| Crystal | Space group | Method | Result |
|---|---|---|---|
| La2RuCu2 | C2/m | DFT (r2SCAN) | smallest copper–copper separation d_min 2.45 Å; Ru–Cu nearest-neighbor distance 2.50 Å; La–Ru nearest-neighbor distance 2.81 Å |
| CdMn2SnO6 | R3 | r2SCAN+U | effective mass of electrons 1.50 m₀ |
| Sr2CoSnO6 | P4/mmm | r2SCAN+U | O 2p electron count per atom (filled states) 5.1; centre of gravity of the occupied O 2p states with respect to the Fermi energy -2.67 eV |
| Y2RhIrSi4 | Amm2 | DFT (r2SCAN) | average Bader charge of Y 1.75 e; average Bader charge of Rh -1.73 e; average Bader charge of Ir -2.59 e; average Bader charge of Si 0.20 e |